DFT results

Q: What does r2SCAN+rVV10 give for a surface Co atom (bonded to 9 Co, and to N of the adsorbate; 0.2 Å above the adsorbate-free surface's top heavy atom) beside intact adsorbed N2 on clean (0001) surface of cobalt (adsorbate coverage of 1.19 per nm²)?
A: The shortest Co–Co bond length is 2.49 Å, the longest Co–Co bond length is 2.54 Å and the interatomic distance of the Co-N bond (substrate to adsorbate) is 1.84 Å.